When FeCo3Cu2 in P2/m is calculated with DFT-PBEsol, the polycrystalline P-wave velocity is 5.741 km s⁻¹, the S-wave velocity of the polycrystalline material is 2.862 km s⁻¹ and the Debye temperature (elastic) is 431.8 K. We ran DFT-HSE06 on CoNi7 in Fm-3m (remark: doubtful) and found that its polycrystalline P-wave velocity is 5.262 km s⁻¹, its S-wave velocity of the polycrystalline material is 3.153 km s⁻¹ and its Debye temperature (elastic) is 467.7 K. When ZrCuPdAl in F-43m is calculated with PET-MAD-S 1.6 (machine-learned potential), the polycrystalline P-wave velocity is 5.045 km s⁻¹, the S-wave velocity of the polycrystalline material is 2.246 km s⁻¹ and the Debye temperature (elastic) is 300.7 K. When BaSrSi in F-43m is calculated with DFT (LDA), the polycrystalline P-wave velocity is 3.360 km s⁻¹, the S-wave velocity of the polycrystalline material is 1.787 km s⁻¹ and the Debye temperature (elastic) is 178.2 K. When Hf3TiO8 in P-43m is calculated with PET-OMAD-S (machine-learned potential), the polycrystalline P-wave velocity is 5.636 km s⁻¹, the S-wave velocity of the polycrystalline material is 2.292 km s⁻¹ and the Debye temperature (elastic) is 352.4 K. We ran MACE-MPA-0 (machine-learned potential) on Mo3Cu in Pm-3n and found that its polycrystalline P-wave velocity is 6.598 km s⁻¹, its S-wave velocity of the polycrystalline material is 3.178 km s⁻¹ and its Debye temperature (elastic) is 429.9 K. When LiZrPdGa in F-43m is calculated with PET-OMAD-S+D3(BJ) (machine-learned potential), the polycrystalline P-wave velocity is 5.077 km s⁻¹, the S-wave velocity of the polycrystalline material is 2.593 km s⁻¹ and the Debye temperature (elastic) is 352.3 K. We ran rigid-ion Morse (force field) on TiSiO4 in I-4 and found that its polycrystalline P-wave velocity is 8.934 km s⁻¹, its S-wave velocity of the polycrystalline material is 4.216 km s⁻¹ and its Debye temperature (elastic) is 520.2 K. When K6B2AsP3 in P1 is calculated with DFT-PBEsol, the polycrystalline P-wave velocity is 3.847 km s⁻¹, the S-wave velocity of the polycrystalline material is 1.987 km s⁻¹ and the Debye temperature (elastic) is 216.5 K. When MgZnCd3Te5 in P1 is calculated with DFT-r2SCAN, the polycrystalline P-wave velocity is 3.430 km s⁻¹, the S-wave velocity of the polycrystalline material is 1.720 km s⁻¹ and the Debye temperature (elastic) is 178.1 K. We ran DFT-PBEsol on Fr2Mn2BrCl5 in Amm2 (remark: not the ground state) and found that its polycrystalline P-wave velocity is 2.303 km s⁻¹, its S-wave velocity of the polycrystalline material is 1.200 km s⁻¹ and its Debye temperature (elastic) is 129.9 K. We ran PET-OMAD-S (machine-learned potential) on Hf3ZrN in Pm-3m and found that its polycrystalline P-wave velocity is 4.242 km s⁻¹, its S-wave velocity of the polycrystalline material is 2.214 km s⁻¹ and its Debye temperature (elastic) is 281.8 K. We ran PET-OMAD-S (machine-learned potential) on CaCdAl4 in F-43m and found that its polycrystalline P-wave velocity is 4.533 km s⁻¹, its S-wave velocity of the polycrystalline material is 1.801 km s⁻¹ and its Debye temperature (elastic) is 223.7 K. We ran DFT-PBEsol on InGaAlBSb4 in P222 and found that its polycrystalline P-wave velocity is 4.251 km s⁻¹, its S-wave velocity of the polycrystalline material is 2.376 km s⁻¹ and its Debye temperature (elastic) is 262.2 K. We ran DFT-PBEsol on Ti6Mo3WAl2 in I4mm and found that its polycrystalline P-wave velocity is 5.572 km s⁻¹, its S-wave velocity of the polycrystalline material is 2.639 km s⁻¹ and its Debye temperature (elastic) is 353.5 K. When MoCo5 in Cmmm is calculated with DFT-PBEsol, the polycrystalline P-wave velocity is 6.459 km s⁻¹, the S-wave velocity of the polycrystalline material is 3.588 km s⁻¹ and the Debye temperature (elastic) is 536.6 K.